DFT results

At the DD-PBE0 on HSE06 geometries level, the sulfur-tin pair (S_{O}–Sn_{Si}) in alpha-quartz silicon(IV) oxide (space group P3221, #154) (charge -1, spin 1/2, about C1 symmetry, nucleus: Sn with 3 O at 1.98 to 2.01 Å and 1 S at 2.49 Å, part of the defect and with the most spin) (remark: the isotropic part lacks core polarization) shows a Fermi contact term of the ¹¹⁹Sn hyperfine interaction of -13052 MHz and an axial component b of the tin-119 hyperfine tensor (A∥ = A_iso + 2b) of -204 MHz.

According to r2SCAN on HSE06 geometries, the indium-indium pair (In_{Sn}–In_{Sn}) in rutile tin(IV) oxide (space group P42/mnm, #136) (charge 0, spin 1, about Cs symmetry, nucleus: Sn with 6 O at 2.05 to 2.08 Å, 7.4 Å from the atom with the most spin, mean of 2 alike) (remark: the isotropic part lacks core polarization) has a Fermi contact term of the ¹¹⁹Sn hyperfine interaction of 15.1 MHz and an axial component b of the tin-119 hyperfine tensor (A∥ = A_iso + 2b) of -0.31 MHz.

At the hybrid DFT (HSE06) level, a tin dopant on an yttrium site (Sn_{Y}) in cubic yttrium(III) oxide (space group Ia-3, #206) (charge 0, spin 1/2, on the Y site with 6 O at a mean 2.28 Å, about S6 symmetry, nucleus: Sn with 6 O at 2.27 to 2.28 Å, part of the defect and with the most spin) (remark: this charge is never the stable one; the isotropic part lacks core polarization) shows a Fermi contact term of the ¹¹⁹Sn hyperfine interaction of -23366 MHz and an axial component b of the tin-119 hyperfine tensor (A∥ = A_iso + 2b) of -7.76 MHz.